Calculated properties

r2SCAN+rVV10 run on RbAgSe (space group Cmcm) finished: magnetic moment = 0.0 μB/atom
DFT (r2SCAN) run on LiPt3O4 (space group Pm-3n) finished: magnetic moment = 0.0 μB/atom
DFT (PBE) run on Mn3CoNi3Sn (space group Pmm2) finished: magnetic moment = 1.7 μB/atom
DFT (PBE) run on RbFeO2 (space group Pnma) finished: magnetic moment = 0.0 μB/atom
r2SCAN+U run on Ac4NiMn3O12 (space group R-3c) finished: magnetic moment = 0.7 μB/atom
DFT (PBE) run on BaP2O6 (space group P-31m) finished: magnetic moment = 0.0 μB/atom
r2SCAN+U run on Co2VO4(AsO4) (space group Amm2) finished: magnetic moment = 0.0 μB/atom
DFT (r2SCAN) run on U3Fe4Ge4 (space group Immm) finished: magnetic moment = 0.2 μB/atom
hybrid DFT (HSE06) run on Ti2O3(SO4) (space group C2/m) finished: magnetic moment = 0.0 μB/atom
r2SCAN+U run on CrReO4F2 (space group P1) finished: magnetic moment = 0.0 μB/atom
DFT (r2SCAN) run on YIr3Ga2 (space group P6/mmm) finished: magnetic moment = 0.0 μB/atom
DFT (PBEsol) run on La2Cd3Sn3 (space group R-3m) finished: magnetic moment = 0.0 μB/atom
DFT (r2SCAN) run on CuSnO3 (space group P-1) finished: magnetic moment = 0.0 μB/atom
r2SCAN+rVV10 run on HgW2Cl6 (space group Fm-3m) finished: magnetic moment = 0.0 μB/atom
DFT (r2SCAN) run on NaMgNiH6 (space group F-43m) finished: magnetic moment = 0.0 μB/atom
DFT (r2SCAN) run on Rb3HgClF4 (space group P4/mmm) finished: magnetic moment = 0.0 μB/atom
r2SCAN+rVV10 run on Sr3La2W2O12 (space group R-3) finished: magnetic moment = 0.0 μB/atom
hybrid DFT (HSE06) run on Sr2ScOsO6 (space group C2/m) finished: magnetic moment = 0.0 μB/atom
r2SCAN+D4 run on chalcopyrite AgAlSe2 (space group I-42d) finished: magnetic moment = 0.0 μB/atom
DFT (r2SCAN) run on NaNO3 (space group Cc) finished: magnetic moment = 0.0 μB/atom
DFT (r2SCAN) run on L12 VRh3 finished: magnetic moment = 0.0 μB/atom
hybrid DFT (HSE06) run on BiBO3 (space group R3c) finished: magnetic moment = 0.0 μB/atom
DFT (r2SCAN) run on LiSrBi (space group P6_3/mmc) finished: magnetic moment = 0.0 μB/atom
r2SCAN+U run on RbCo2F7 (space group Amm2) finished: magnetic moment = 0.0 μB/atom
DFT (r2SCAN) run on TaNF (space group C2/m) finished: magnetic moment = 0.0 μB/atom
r2SCAN+rVV10 run on SnGeS2 (space group Pmc21) finished: magnetic moment = 0.0 μB/atom
r2SCAN+rVV10 run on NaLiSe (space group Pnma) finished: magnetic moment = 0.0 μB/atom
r2SCAN+rVV10 run on NaNiSe (space group P4/nmm) finished: magnetic moment = 0.3 μB/atom
DFT (r2SCAN) run on calcium titanate-type MgAl2O4 finished: magnetic moment = 0.0 μB/atom
r2SCAN+rVV10 run on Rb2CuNiCl6 (space group Cmmm) finished: magnetic moment = 0.0 μB/atom
r2SCAN+rVV10 run on KBiGeS4 (space group P2_1/c) finished: magnetic moment = 0.0 μB/atom
DFT (LDA) run on Na2DyScSe4 (space group R-3m) (remark: 4f moments left out) finished: magnetic moment = 0.0 μB/atom